Within r²SCAN, Li2CaBr4 (space group C2/m) is found to have a mean atomic volume of 28.9 Å³ per atom. CeOs2Si2 (space group No. 139) was studied in GGA-PBEsol, where its mean atomic volume equals 16.7 Å³ per atom. Ti2BiSb (space group No. 4) was studied in GGA-PBEsol, where its mean atomic volume equals 20.0 Å³ per atom. KAuGa2Te4 (space group No. 82) was studied in GGA-PBEsol, where its mean atomic volume equals 31.7 Å³ per atom.